formula  system  theory  remark  IR band intensity per simulation cell (electric field along the surface normal) [km/mol]
β-Si3N4(0001) with 6.0 NH2 and 6.0 NH per nm²  band of the N-H stretch of NH bonded to Hf and Si (one mode per cell) at the reacting site after the step N-H* + N-Hf(NH2)3* → (N)2Hf(NH2)2* + NH3 (earlier: HfCl4 binds at N-H and loses Cl as HCl, then NH3 replaces the grafted group's Cl with NH2, releasing HCl (three times)), 1.5 nm² cell  GGA-PBEsol  not checked against measurements; the product may have lower forms  0.4
(101) surface of α-cristobalite SiO2 with 4.9 Q³ silanols/nm²  band of the O-H stretch of hydrogen-bonded OH bonded to Si (the lower in wavenumber of 2 such; one mode per cell) at the reacting site after the step O-H* + SiMe3(OEt) → O-SiMe2(OEt)* + CH4, computational cell 1.6 nm² in area  GGA-PBEsol  not checked against measurements; the product may have lower forms  240
a-InGaZnO4 terminated by OH at an areal density of 6.9 nm⁻²  band of the Ga-O stretch of OH bonded to Ga and W (mixed with the antisymmetric W-F stretch of F bonded to W; Ga-F stretch of F bonded to Ga and W; one mode per cell) at the reacting site after the step O-H* + WF6 → O-WF5* + HF, computational cell 1.2 nm² in area  rev-vdW-DF2  not checked against measurements; one small patch, and a learned potential made the glass; the product may have lower forms  3.9
otherwise H-passivated (110) surface of Si  band of the Si-Cl stretch of Cl bonded to Si (mixed with the motion of the slab's own bonds; one mode per cell) at the reacting site after the step BCl3(g) → BCl2* + Cl* (at two bonded surface atoms (bare Si and bare Si)), computational cell 1.3 nm² in area  GGA-PBEsol  not checked against measurements; the product may have lower forms  6.9
OH-terminated monoclinic HfO2(001) (7.6 bridging OH nm⁻²)  band of the antisymmetric Hf-O stretch of O bonded to three Hf (mixed with the Hf-O stretch of O bonded to two Hf; the 3rd highest in wavenumber of 3 such; one mode per cell) at the reacting site after the step O-H* + (O)2HfCl2* → (O)3HfCl* + HCl (earlier: HfCl4 binds at O-H and loses Cl as HCl, then the grafted group loses Cl as HCl to another O-H; one surface proton had also moved), computational cell 1.1 nm² in area  rev-vdW-DF2  not checked against measurements; the product may have lower forms  0.0
adsorbate-free Mo(110)  band of the bend of SiH bonded to three Mo (the higher in wavenumber of 2 such; one mode per cell) at the reacting site before the step SiH3* → SiH2* + H* (earlier: SiH4 dissociates at its bond to H), computational cell 1.1 nm² in area  rev-vdW-DF2  not checked against measurements  0.0
AlN(10-10) with all Al on-top sites singly occupied by NH2 and all N on-top sites by H  band of the bend of NH bonded to Al and Hf (mixed with the Al-N stretch of NH2 bonded to Al; the lower in wavenumber of 2 such; one mode per cell) at the reacting site after the step N-H* + HfCl4 → N-HfCl3* + HCl, computational cell 0.9 nm² in area  HSE06-D3(BJ)  not checked against measurements; this method's intensities are noisy here, and weak ones by twofold or more; the product may have lower forms  11